Computed values

crystal; symmetry; case; theory; remark; result
alpha-quartz SiO2; P3221; F on O's site next to Hf on Si's site, net spin 0 μB at charge +1 and 1 μB at charge 0, in a metastable form at charge 0; DD-r²SCAN; "it has rearranged away from the named sites; one charge is never the lowest (negative U); such values missed their lab check"; "reorganisation energy λ for q = +1, starting at the q = 0 equilibrium geometry 2.07 eV; reorganisation energy λ for q = 0, starting at the q = +1 equilibrium geometry 1.92 eV"
beta-Ga2O3; C2/m; K on Ga's site, on the Ga site with 6 O neighbours at a mean 2.00 Å, net spin 0 μB at charge 0 and 1 μB at charge -1; HISS; "a lower electronic state was found; one charge is never the lowest (negative U); such values missed their lab check"; reorganisation energy λ for q = 0, starting at the q = -1 equilibrium geometry 3.56 eV
zincite (ZnO); -; Zn-site Tc, total spin moment of 2 μB in the +3 charge state and 1 μB in the +2 charge state; DFT-r2SCAN; "the spin is unsure; such values missed their lab check"; "reorganisation energy λ for q = +3, starting at the q = +2 equilibrium geometry 0.71 eV; electron–phonon coupling strength (Huang–Rhys factor) in charge state +3, from the geometry of charge state +2 19; effective phonon energy ħΩ in charge state +3, along the +3/+2 configuration coordinate 32 meV; effective phonon energy ħΩ in charge state +2, along the +3/+2 configuration coordinate 32 meV"
β-N4Si3; -; P–O complex (P_Si–O_i), total magnetic moment 1 μB for q = 0 and 0 μB for q = -1; DD-r²SCAN; "it has rearranged away from the named sites; such values missed their lab check"; "reorganisation energy λ for q = 0, starting at the q = -1 equilibrium geometry 0.95 eV; electron–phonon coupling strength (Huang–Rhys factor) in charge state 0, from the geometry of charge state -1 12; effective phonon energy ħΩ in charge state 0, along the 0/-1 configuration coordinate 70 meV; reorganisation energy λ for q = -1, starting at the q = 0 equilibrium geometry 1.01 eV; electron–phonon coupling strength (Huang–Rhys factor) in charge state -1, from the geometry of charge state 0 12; effective phonon energy ħΩ in charge state -1, along the 0/-1 configuration coordinate 78 meV"
wurtzite AlN; P63mc; C on Al's site, net spin 1 μB at charge -2 and 0 μB at charge -3, in a metastable form at charge -3; DFT-HSE06; "it has rearranged away from the named sites; one charge is never the lowest (negative U); such values missed their lab check"; "reorganisation energy λ for q = -2, starting at the q = -3 equilibrium geometry 1.35 eV; reorganisation energy λ for q = -3, starting at the q = -2 equilibrium geometry 1.82 eV"
ordered Hf0.5Zr0.5O2; Pc; F–H complex (F_O–H_i), O site, 1 Hf + 2 Zr neighbours at a mean 2.11 Å, net moment 1 μB at charge +1 and 0 μB at charge 0, metastable form at charge 0; DD-r²SCAN; "one charge is never the lowest (negative U); from an extrapolated curve; such values missed their lab check"; "reorganisation energy λ for q = 0, starting at the q = +1 equilibrium geometry 1.18 eV; electron–phonon coupling strength (Huang–Rhys factor) in charge state 0, from the geometry of charge state +1 38"
Si-I; -; Bi–Se complex (BiSi–SeSi), total magnetic moment 0 μB for q = +1 and 1 μB for q = 0; HISS; "it has rearranged away from the named sites; such values missed their lab check"; "reorganisation energy λ for q = +1, starting at the q = 0 equilibrium geometry 0.05 eV; electron–phonon coupling strength (Huang–Rhys factor) in charge state +1, from the geometry of charge state 0 2.0; effective phonon energy ħΩ in charge state +1, along the +1/0 configuration coordinate 24 meV; reorganisation energy λ for q = 0, starting at the q = +1 equilibrium geometry 0.04 eV; electron–phonon coupling strength (Huang–Rhys factor) in charge state 0, from the geometry of charge state +1 1.8; effective phonon energy ħΩ in charge state 0, along the +1/0 configuration coordinate 23 meV"
3C-CSi; -; Cr at the Si position (CrSi), total magnetic moment 1 μB for q = +1 and 2 μB for q = 0; HISS; such values missed their lab check; "reorganisation energy λ for q = +1, starting at the q = 0 equilibrium geometry 0.35 eV; electron–phonon coupling strength (Huang–Rhys factor) in charge state +1, from the geometry of charge state 0 4.0; effective phonon energy ħΩ in charge state +1, along the +1/0 configuration coordinate 80 meV; reorganisation energy λ for q = 0, starting at the q = +1 equilibrium geometry 0.37 eV; electron–phonon coupling strength (Huang–Rhys factor) in charge state 0, from the geometry of charge state +1 4.3; effective phonon energy ħΩ in charge state 0, along the +1/0 configuration coordinate 82 meV"
alpha-GaN; -; F–Sc complex (FN–ScGa), total magnetic moment 1 μB for q = +1 and 0 μB for q = 0; DD-r²SCAN; "one charge is never the lowest (negative U); it has rearranged away from the named sites; such values missed their lab check"; "reorganisation energy λ for q = +1, starting at the q = 0 equilibrium geometry 1.25 eV; electron–phonon coupling strength (Huang–Rhys factor) in charge state +1, from the geometry of charge state 0 49; effective phonon energy ħΩ in charge state +1, along the +1/0 configuration coordinate 23 meV; reorganisation energy λ for q = 0, starting at the q = +1 equilibrium geometry 0.97 eV; electron–phonon coupling strength (Huang–Rhys factor) in charge state 0, from the geometry of charge state +1 38; effective phonon energy ħΩ in charge state 0, along the +1/0 configuration coordinate 23 meV"
cubic ordered Ga0.875Al0.125As; F-43m; Ni at the Ga position (NiGa), chemically ordered alloy, 4a site, 4 As neighbors, mean bond length 2.46 Å; DFT-HSE06; "unreliable, as a larger cell changes the relaxation energy greatly; this method missed its lab check on levels"; "lattice reorganization energy λ (e⁻ capture, initial q = 0) 0.15 eV; average phonon energy ⟨ħω⟩ for electron trapping at a defect of charge 0 20 meV"
monoclinic O2Zr; P21/c; Au at the Zr position (AuZr), total magnetic moment 0 μB for q = +1 and 1 μB for q = 0; DFT-r2SCAN; "one charge is never the lowest (negative U); from an extrapolated curve; such values missed their lab check"; reorganisation energy λ for q = +1, starting at the q = 0 equilibrium geometry 4.65 eV
Ge-I; -; substitutional W (WGe), total magnetic moment 2 μB for q = 0 and 1 μB for q = -1; DFT-HSE06; "the spin is unsure; such values missed their lab check"; "reorganisation energy λ for q = 0, starting at the q = -1 equilibrium geometry 0.06 eV; electron–phonon coupling strength (Huang–Rhys factor) in charge state 0, from the geometry of charge state -1 3.0; effective phonon energy ħΩ in charge state 0, along the 0/-1 configuration coordinate 19 meV; reorganisation energy λ for q = -1, starting at the q = 0 equilibrium geometry 0.06 eV; electron–phonon coupling strength (Huang–Rhys factor) in charge state -1, from the geometry of charge state 0 3.0; effective phonon energy ħΩ in charge state -1, along the 0/-1 configuration coordinate 20 meV"
rhombohedral LaAlO3; R-3c; Bi on Al's site, net spin 0 μB at charge +2 and 1 μB at charge +1; DFT-r2SCAN; "one charge is never the lowest (negative U); such values missed their lab check"; "reorganisation energy λ for q = +2, starting at the q = +1 equilibrium geometry 1.17 eV; electron–phonon coupling strength (Huang–Rhys factor) in charge state +2, from the geometry of charge state +1 18; effective phonon energy ħΩ in charge state +2, along the +2/+1 configuration coordinate 59 meV; reorganisation energy λ for q = +1, starting at the q = +2 equilibrium geometry 1.32 eV; electron–phonon coupling strength (Huang–Rhys factor) in charge state +1, from the geometry of charge state +2 21; effective phonon energy ħΩ in charge state +1, along the +2/+1 configuration coordinate 59 meV"
zinc-blende GaP; -; Nb at the Ga position (NbGa), total magnetic moment 1 μB for q = +1 and 2 μB for q = 0; DD-r²SCAN; such values missed their lab check; "reorganisation energy λ for q = +1, starting at the q = 0 equilibrium geometry 0.12 eV; electron–phonon coupling strength (Huang–Rhys factor) in charge state +1, from the geometry of charge state 0 4.3; effective phonon energy ħΩ in charge state +1, along the +1/0 configuration coordinate 25 meV; reorganisation energy λ for q = 0, starting at the q = +1 equilibrium geometry 0.12 eV; electron–phonon coupling strength (Huang–Rhys factor) in charge state 0, from the geometry of charge state +1 4.2; effective phonon energy ħΩ in charge state 0, along the +1/0 configuration coordinate 26 meV"
HfO2; Pca21; interstitial O, net spin 0 μB at charge +2 and 1 μB at charge +1, in a metastable form at charge +2; DFT-r2SCAN; "one charge is never the lowest (negative U); one charge would lose its carrier to a band; such values missed their lab check"; reorganisation energy λ for q = +1, starting at the q = +2 equilibrium geometry 3.57 eV
rutile TiO2; P42/mnm; Tc on Ti's site, net spin 3 μB at charge 0 and 2 μB at charge -1; DFT-r2SCAN; "one charge would lose its carrier to a band; depends on the cell's size; from an extrapolated curve; such values missed their lab check"; "reorganisation energy λ for q = -1, starting at the q = 0 equilibrium geometry 0.62 eV; electron–phonon coupling strength (Huang–Rhys factor) in charge state -1, from the geometry of charge state 0 17"